Simulation summary

compound  symmetry  case  method  remark  result
Pt5Ag3  Cmmm  neutral Ag vacancy (next to 4 Ag and 8 Pt), 32-atom cell  PBEsol  -  density of states within about 0.4 eV of the Fermi level 0.888 states/eV per atom
Hf3N  P6322, #182  Mo substitutional on Hf, 1/18 substitution  r2SCAN  -  density of states within about 0.4 eV of the Fermi level 0.516 states/eV per atom
GaNiTi4N2  P-6m2, #187  Cd substitutional on Ga, 1/4 substitution  r2SCAN  -  density of states within about 0.4 eV of the Fermi level 0.634 states/eV per atom
Nb3Te4  P63/m  Sc substituting for Nb, 5.56% Sc  r2SCAN  -  density of states within about 0.4 eV of the Fermi level 0.393 states/eV per atom
Zr2Sn  I4/mcm  neutral Sn vacancy, 24-atom cell  r2SCAN  -  density of states within about 0.4 eV of the Fermi level 0.639 states/eV per atom
Co4HfGe6  I-42m, #121  -  r2SCAN  -  density of states within about 0.4 eV of the Fermi level 0.485 states/eV per atom
PdScSi  P31m, #157  -  BEEF-vdW  -  density of states within about 0.4 eV of the Fermi level 0.551 states/eV per atom
VTaSi  P-62m, #189  -  r2SCAN  -  density of states within about 0.4 eV of the Fermi level 0.418 states/eV per atom; spin polarisation near the Fermi level -23.76 %; largest spin moment on one atom 1.247 μB
B2 VRu  Pm-3m  -  LDA (VWN)  -  density of states within about 0.4 eV of the Fermi level 1.655 states/eV per atom
Bi2Zr4Sb  I-42d, #122  Cd substitutional on Sb, 1/4 substitution  PBEsol  -  density of states within about 0.4 eV of the Fermi level 0.734 states/eV per atom
GaIn2BSb4  Pmm2, #25  neutral antisite Ga on the In sublattice, supercell of 32 atoms  r2SCAN+SOC  -  density of states within about 0.4 eV of the Fermi level 0.061 states/eV per atom
Zr3SiGe2  C2/c, #15  -  r2SCAN  -  density of states within about 0.4 eV of the Fermi level 0.343 states/eV per atom; energy of mixing from ZrSi and ZrGe in the Cmcm structure 7.519 meV/atom
Al6Pd5  C2/m, #12  neutral antisite Pd on the Al sublattice (13-fold site), supercell of 33 atoms  MS0  -  density of states within about 0.4 eV of the Fermi level 0.340 states/eV per atom
Al5N4As  Cm, #8  neutral Al vacancy (next to 4 N), supercell of 30 atoms  PBEsol  -  density of states within about 0.4 eV of the Fermi level 0.181 states/eV per atom
Rh3ZrY2  P-3m1, #164  -  r2SCAN+SOC  -  density of states within about 0.4 eV of the Fermi level 0.581 states/eV per atom
Cr2WTiN2  P4mm, #99  C substitutional on N (next to 1 Cr, 1 Ti and 4 W), 1/8 substitution  HSE06  -  density of states within about 0.4 eV of the Fermi level 0.292 states/eV per atom
Ta2Zr3C5  C2/m, #12  Hf substitutional on Ta, 1/6 substitution  r2SCAN+D3(BJ)-ATM+SOC  -  density of states within about 0.4 eV of the Fermi level 0.229 states/eV per atom
Hf4GaC3  P63/mmc  B substituting for C (site 2 of 2), 1 in 18  PBEsol  -  density of states within about 0.4 eV of the Fermi level 0.222 states/eV per atom
Cu2YMg  Fm-3m, #225  -  r2SCAN  doubtful: the k-mesh, or the interpolation on it, may be too coarse  density of states within about 0.4 eV of the Fermi level 0.653 states/eV per atom
Ta3WMo8  Immm  -  PBEsol  -  density of states within about 0.4 eV of the Fermi level 0.489 states/eV per atom
Ti2CGe MAX phase  P63/mmc, #194  neutral Ti vacancy, supercell of 32 atoms  PBEsol  -  density of states within about 0.4 eV of the Fermi level 0.358 states/eV per atom
GaFe4Ge3  R3, #146  As substitutional on Ge, 1/12 substitution  r2SCAN  -  density of states within about 0.4 eV of the Fermi level 0.564 states/eV per atom; spin polarisation near the Fermi level -37.17 %; net spin moment of the cell 31.28 μB; largest spin moment on one atom 2.351 μB
Y3GeTe2  C2/m  -  HSE06  -  density of states within about 0.4 eV of the Fermi level 0.286 states/eV per atom
ScIrCoIn  F-43m  neutral Sc-on-In antisite, 32-atom cell  PBEsol+SOC  doubtful  density of states within about 0.4 eV of the Fermi level 0.449 states/eV per atom